DFT results

RPBE predicts that HfTiTa4Nb2C8 (No. 2) (remark: doubtful: it includes the strain energy of another functional's geometry) has an enthalpy of mixing ΔH_mix from the C2/m end members TiTa2NbC4 and HfTa2NbC4 of 3.478 meV per atom.